- NH2/NH-terminated β-Si3N4(0001) (6.0 NH2/nm², 6.0 NH/nm²), etch step (*N)2(*NH)TiF + HF(g) → (*N)2TiF2···*NH2 (HF adding across the Ti-N back bond (to *NH); Ti in place of the reacting Si atom), 1.50 nm² cell: r²SCAN+rVV10 zero-point correction to the activation barrier (from the adsorbed state) 0.01 eV, zero-point correction to the transition-state energy (relative to the separated reactants) 0.06 eV, zero-point correction to the adsorption energy before reaction 0.05 eV, zero-point correction to the reaction energy (from the separated reactants to the product) 0.15 eV
- bare a-Al2O3, etch step CH3F(g) → CH3 (on 1 O) + F (on 1 Al), with the surface's O-Al and O-Al formed, and O-Al parted (CH3F breaking its C-F bond), 1.11 nm² cell: r²SCAN+rVV10 (remark: one patch of a glass that a learned potential made) zero-point correction to the activation barrier (from the adsorbed state) -0.08 eV, zero-point correction to the transition-state energy (relative to the separated reactants) -0.03 eV, zero-point correction to the adsorption energy before reaction 0.05 eV, zero-point correction to the reaction energy (from the separated reactants to the product) 0.04 eV
- otherwise H-covered Ge(001)-2×1, reaction C3H7* → H* + C3H6(g) (β-hydride elimination; the group's β H atom goes to the Ge atom that bore the alkyl) at the two atoms of one dimer (Ge-C3H7 and Ge-H), 2.56 nm² cell: r²SCAN+rVV10 zero-point correction to the activation barrier -0.19 eV, zero-point correction to the reaction energy (to the separated products) -0.19 eV
- α-cristobalite SiO2(101) with 4.9 single silanols per nm², reaction O-H* + [Cu(iPr-amd)]2 → O-Cu2(iPr-amd)* + HiPr-amd (first ligand exchange; iPr-amd = N,N'-diisopropylacetamidinato), 1.63 nm² cell: r²SCAN+rVV10 zero-point correction to the activation barrier (from the adsorbed state) -0.10 eV, zero-point correction to the transition-state energy (relative to the separated reactants) -0.10 eV, zero-point correction to the adsorption energy before reaction 0.00 eV, zero-point correction to the reaction energy (from the separated reactants to the separated products) 0.02 eV
- bare Si(100), with buckled dimers (p(2×2)), reaction SiH2(NHtBu)2 → SiH2(NHtBu)* + NHtBu* (dissociative adsorption), 1.18 nm² cell: r²SCAN+rVV10 (remark: crowded by its periodic images) zero-point correction to the activation barrier (from the adsorbed state) -0.02 eV, zero-point correction to the transition-state energy (relative to the separated reactants) 0.02 eV